CuGaW2O6 (R3) / r²SCAN+SOC / density of states N(E) averaged over approximately EF ± 0.2 eV: 0.512 states/eV per atom
YMn2Al2C (P4/mmm) / HSE06 (remark: doubtful: the cell isn't fully relaxed) / magnetic moment per atom: 0.89 μB/atom
RbNaCdF6 (P312), +4.5% shear strain between [11-20] and [0001] / CHGNet 0.3.0 (machine-learned potential) (remark: without LO-TO splitting) / maximum zone-center phonon frequency (no LO-TO splitting): 322 cm-1
ordered Mg0.5Zn0.5O (R-3m) / PBEsol+D3(BJ) / V/N: 9.3 Å3/atom